| Compound | Space group | System | Theory | Remark | ²⁹Si HFC A_xx (principal value of smallest magnitude) [MHz] | ²⁹Si A-tensor principal component of second-largest magnitude [MHz] | Largest-magnitude principal value of the ²⁹Si hyperfine tensor [MHz] |
|---|---|---|---|---|---|---|---|
| 4H-SiC | P6₃mc | C-site vacancy, 4H polytype, charge +1, spin 1/2, on the quasi-cubic site of C, about Cs symmetry, nucleus: Si with 3 C at 1.86 to 1.90 Å, 3.24 Å from the atom with the most spin, mean of 2 alike | HSE06 hybrid DFT | the isotropic part lacks core polarization | -102 | -105 | -151 |
| c-Si | - | defect pair of substitutional As and the vacancy, charge 0, spin 1/2, about Cs symmetry, nucleus: Si with 4 Si at 2.36 Å, 5.92 Å from the atom with the most spin, mean of 2 alike | HSE06 hybrid DFT | the isotropic part lacks core polarization | -9.27 | -9.69 | -15.3 |